First-principles data

TiNbMo (P3m1)
functional: r²SCAN
modulus of rigidity: 47.0 GPa
Young modulus: 130 GPa
Poisson ratio: 0.38
density: 7.85 g/cm^3
inverse volume compressibility: 178 GPa
universal anisotropy: 1.1

Ca$_{11}$InSb$_9$ (Iba2)
functional: r2SCAN+rVV10
energy separation ΔE to the next valence band: 0.03 eV

Sc$_5$Mg$_2$Pd$_2$Ag (P4/mbm)
functional: r²SCAN
width of the photon-energy range with hyperbolic dispersion: 0.00 eV
absorptive part ε$_2$ of the interband dielectric function averaged from 800 to 2500 nm: 38

Ca$_2$PtIrN$_2$ (Pmmm)
functional: r²SCAN
V/N: 16.7 Å³ per atom

TaMn3Ni12 (P4/mmm)
functional: r²SCAN
average net Bader charge per Ta atom: 1.36 e
average net Bader charge per Mn atom: 0.69 e
average net Bader charge per Ni atom: -0.28 e

Ba$_3$Ta$_6$Si$_4$O$_{26}$ (P$\bar{6}$2m)
functional: r²SCAN
energy separation ΔE to the next valence band: 0.00 eV

Sr$_3$Ag$_9$Ga$_2$ (Immm)
functional: r²SCAN
shortest Ag–Ga bond length: 2.68 Å
shortest Ag–Ag distance: 2.75 Å
shortest Sr–Ag bond length: 3.24 Å

Y3IrZn3 (C2/m)
functional: r²SCAN
calculated electronic band gap: 0.00 eV

VZn$_2$ (I4/mmm)
functional: r²SCAN
log-log slope of magnetic moment versus volume: 1.98
inverse volume compressibility: 111 GPa

Y$_3$Mg$_3$Pt$_2$Ga (P$\bar{6}$2m)
functional: r²SCAN
spectral reflectance R(λ) at 450 nm: 55 %
spectral reflectance R(λ) at 550 nm: 59 %
spectral reflectance R(λ) at 633 nm: 58 %
spectral reflectance R(λ) at 650 nm: 60 %

Mn$_3$GeN (Cmcm)
functional: r²SCAN
unsigned quadrupole coupling constant (QCC) of N: 0.471 MHz
highest NQR transition frequency for N: 0.415 MHz

K$_2$CaMg$_5$Si$_8$O$_{22}$(OH)$_2$ (C2)
functional: r²SCAN
energy above the hull (EAH): 0.0 meV per atom
E$_{coh}$: 5.83 eV per atom
density: 3.01 g/cm^3

La$_2$CrN$_4$ (Pnma)
functional: r²SCAN
average Bader volume of La: 18.8 Å3
average Bader volume of Cr: 7.3 Å3
average Bader volume of N: 14.3 Å3

chromium heminitride (Cr$_2$N) (I4$_1$/amd)
functional: r²SCAN
highest spin moment in any atom-centred sphere: 2.40 Bohr magnetons
energy change from the most favourable altermagnetic order to the most favourable competing order: -38 meV per magnetic atom

C$_{13}$H$_{12}$BrF$_3$O$_2$ (P2$_1$)
functional: r2SCAN+rVV10
C 2p orbital occupancy per atom: 2.7
occupied C 2p band center relative to the valence band maximum: -5.12 eV
H 1s orbital occupancy per atom: 0.6
occupied H 1s band center relative to the valence band maximum: -5.69 eV
O 2p orbital occupancy per atom: 4.6
occupied O 2p band center relative to the valence band maximum: -4.16 eV

Ag2RhF6 (P42/mnm)
functional: r²SCAN
Ag 4d partial density of states at the Fermi level per eV per Ag atom: 0.85
Rh 4d partial density of states at the Fermi level per eV per Rh atom: 2.49
F 2p partial density of states at the Fermi level per eV per F atom: 0.27

Ba$_2$Pd$_5$Zn$_{12}$ (R$\bar{3}$m)
functional: r²SCAN
unscreened plasma energy of the conduction electrons: 3.69 eV
unscreened plasma energy (minimum over polarisation directions): 3.23 eV
lowest plasmon frequency: 10.97 eV
localised surface plasmon Q factor (−ε$_1$/ε$_2$) for 633 nm light: 0.83
solar absorptance α$_s$ (opaque): 32 %
luminous transmittance of a 10 nm thick film: 32 %

Fe$_2$O$_2$(TeO$_3$) (P2$_1$/c)
functional: r2SCAN+U shifted to the HSE06 gap
direct optical absorption onset E$_{onset}$ at 1 μm⁻¹: 3.56 eV
calculated offset of the absorption onset above the band gap: 0.16 eV
direct optical absorption onset E$_{onset}$ at 10 μm⁻¹: 3.65 eV
direct-transition absorption coefficient α(589 nm): 0.00 per μm
ideal PCE at 0.5 μm absorber thickness (direct transitions only): 1.0 %

Hf$_3$Rh$_4$Si$_4$ (Immm)
functional: r²SCAN
modulus of rigidity: 97.5 GPa
Young modulus: 253 GPa
Poisson ratio: 0.30
density: 10.4 g/cm^3
inverse volume compressibility: 206 GPa
universal anisotropy: 0.25

Cu$_2$MnSbS$_4$ (I$\bar{4}$2m)
functional: r²SCAN
formation energy per atom: -0.44 eV per atom

Cs2PbNb6Cl18 (R-3)
functional: r2SCAN+rVV10
average Bader volume of Cs: 35.2 Å3
average Bader volume of Pb: 24.0 Å3
average Bader volume of Nb: 13.8 Å3
average Bader volume of Cl: 27.6 Å3

Ba3Pt2Zn2 (Immm)
functional: r²SCAN
small-sphere absorption in water over the 400–700 nm range: 24 μm²/μm³
small-sphere absorption in water over the 700–1350 nm range: 8.0 μm²/μm³

Ba$_6$CaMg (I4/mmm)
functional: r²SCAN
density: 3.20 g/cm^3

K$_2$NaAgSe$_2$ (Ibam)
functional: r2SCAN+rVV10
V/N: 26.6 Å³ per atom